DFT results

We ran ωB97M-V//ωB97X-D3(BJ) on gaseous ZrPh(OMe)3 (name: trimethoxo(phenyl)zirconium) and found that its ΔE$_{relax}$ (cation, neutral geometry → rearranged cation geometry) is -0.87 eV.
When gaseous Zr(NHMe)(NMe2)3 (name: tris(dimethylamido)(methylamido)zirconium) is calculated with ωB97M-V//ωB97X-D3(BJ), the cation relaxation energy (E$_{relaxed}$ − E$_{neutral}$ geometry) is -0.68 eV.
When gaseous LaEt3 (name: triethyllanthanum) is calculated with ωB97M-V//ωB97X-D3(BJ), the cation relaxation energy (E$_{relaxed}$ − E$_{neutral}$ geometry) is -0.92 eV.
When gaseous Ni(Me-amd)2 (name: bis(N,N'-dimethylacetamidinato)nickel) is calculated with ωB97M-V//ωB97X-D3(BJ), the cation relaxation energy (E$_{relaxed}$ − E$_{neutral}$ geometry) is -0.24 eV.
When gaseous Fe(C2Me2)(CO)4 (name: (2-butyne)tetracarbonyliron) is calculated with ωB97M-V//ωB97X-D3(BJ), the cation relaxation energy (E$_{relaxed}$ − E$_{neutral}$ geometry) is -0.96 eV.
We ran ωB97M-V//ωB97X-D3(BJ) on gaseous Te(NH2)(NEt2) (name: amido(diethylamido)tellurium) (remark: the ion is at best metastable) and found that its cation relaxation energy (E$_{relaxed}$ − E$_{neutral}$ geometry) is -0.86 eV.
We ran ωB97M-V//ωB97X-D3(BJ) on gaseous Ti(CF3)4 (name: tetrakis(trifluoromethyl)titanium) (remark: DFT may falsely share the charge between the ion's pieces) and found that its cation ΔE$_{relax}$ (neutral geometry → loosely bound fragments) is -7.67 eV.
When gaseous LaH(NEtMe)2 (name: bis(ethylmethylamido)hydridolanthanum) is calculated with ωB97M-V//ωB97X-D3(BJ), the cation relaxation energy (E$_{relaxed}$ − E$_{neutral}$ geometry) is -0.72 eV and the ΔE$_{relax}$ (anion, neutral geometry → anion geometry) is -0.10 eV.